Computed values

OH-terminated m-ZrO2(-111) (4.5 bridging OH nm⁻²), surface Zr atom (bonded to 7 O, and to O of the adsorbate; 1.2 Å below the adsorbate-free surface's top heavy atom) beside intact adsorbed dicobalt hexacarbonyl tert-butylacetylene, 0.75 nm⁻² coverage
functional: r2SCAN ΔSCF on r2SCAN+rVV10 geometries
remark: its lab check passed, but had no case like this; at best metastable, as a reacted form is lower; less sure for a transition metal in a compound
initial-state contribution to the Zr 3d5/2 core-level shift relative to the substrate peak: 0.49 eV

bare Si(111), with adatoms and rest atoms (2×2), Zr atom (in Cl3Zr; bonded to 3 Cl, and to 2 Si of the surface) of reacted ZrCl4 (split into Cl3Zr (on Si) and Cl (on Si)), 0.65 nm⁻² coverage
functional: r2SCAN ΔSCF on r2SCAN+rVV10 geometries
remark: not checked against measurements; the real surface's full reconstruction is left out; other products may be lower; less sure for a transition metal in a compound
Zr 3d5/2 CLS in the initial-state approximation, relative to Zr bonded to 4 Cl in an isolated ZrCl4 molecule: -1.13 eV